Task: estimate the PET-OMat-S (machine-learned potential) result for orthorhombic TaNb₂N₅ [No. 36].
Answer: ΔHf -0.9 eV per atom

Q: What does r2SCAN meta-GGA give for trigonal BaRhPO₆ [No. 149]?
A: The ΔHf is -1.9 eV per atom.